DFT results

According to PET-OMAD-S (machine-learned potential), AlAsB2P2 [No. 119] (remark: doubtful) has a lattice thermal conductivity (κxx + κyy + κzz)/3 at 300 K of 109.6 W/mK, a basal-plane (⊥ c) lattice thermal conductivity at T = 300 K of 132.0 W/mK and a directionally averaged lattice thermal conductivity at 300 K without isotope scattering of 111.6 W/mK.